DFT results

## SnAuNi2 (I4/mmm), substitutional In impurity at the Sn site, 1-in-8 replacement
PBEsol results
lattice constant a: 5.773 Å
lattice constant c: 6.831 Å
mean distance from the doped site to its 12 nearest neighbours: 2.756 Å
change in volume per atom: -0.121 %

## Zr6C5 (C2/m), substitutional Ge impurity at the C site (site 1 of 3), 1-in-15 replacement
LDA results
density of states within about 0.4 eV of the Fermi level: 0.312 states/eV per atom

## VLiF4 (Cmmm)
PBEsol+SOC results
density of states within about 0.2 eV of the Fermi level: 0.705 states/eV per atom
largest spin moment on one atom: 1.871 μB
largest orbital moment on one atom, in size: 0.039 μB

## InTi4GeN2 (P-6m2)
r2SCAN results
energy of formation: -1.26 eV per atom

## Al4PtRu3 (R-3m), neutral Ru-on-Al antisite defect (8-fold site), 32-atom supercell, referenced to the pure elements
HSE06 results
remark: doubtful: it includes the strain energy of another functional's geometry
defect formation energy: 3.76 eV

## α-sodium monouranate
DD-RSH-CAM results
calculated widest gap near the Fermi level: 6.018 eV
calculated gap between filled and empty levels: 6.018 eV

## InPt6Mg5 (Immm), (001)-oriented surface, 12.5 Å thick film
LDA results
density of states within about 0.2 eV of the Fermi level: 0.373 states/eV per atom

## Ru4ZrHf3 (Pmmm), neutral H interstitial, 32-atom supercell, referenced to the pure elements
HSE06 results
remark: doubtful: it includes the strain energy of another functional's geometry
defect formation energy: 0.38 eV

## Ga2In3P2As3 (Cm), substitutional Ge impurity at the P site (next to 2 Ga and 2 In), 1-in-6 replacement
r2SCAN results
calculated widest gap near the Fermi level: 0.630 eV
calculated gap between filled and empty levels: 0.000 eV

## Ga3Nb3Ti7Sb3 (P-62m), substitutional Pb impurity at the Sb site, 1-in-6 replacement
HSE12 results
density of states within about 0.4 eV of the Fermi level: 0.505 states/eV per atom

## Hf2Ge (I4/mcm), substitutional Ru impurity at the Hf site, 1-in-16 replacement
HSEsol results
density of states within about 0.4 eV of the Fermi level: 0.364 states/eV per atom

## TiMoAl6 (P4/mmm), Hg substituting for Al (next to 8 Al and 4 Ti), 1 in 24
SCAN results
density of states within about 0.4 eV of the Fermi level: 0.307 states/eV per atom